CaCuO2 [P4/mmm], Si substituting for Cu, 1 in 8 / DFT (r2SCAN) / DOS near E$_{F}$ (about ±0.4 eV): 0.203 states/eV per atom
Co$_{5}$PtAl$_{6}$ [Cmmm], neutral Al antisite on the Co site (site 3 of 3), 36-atom cell / EV93 / DOS near E$_{F}$ (about ±0.4 eV): 0.410 states/eV per atom / spin polarisation near the Fermi level: 31.38 % / total spin magnetic moment of the cell: 6.066 Bohr magnetons / maximum spin magnetic moment on a single atom: 0.626 Bohr magnetons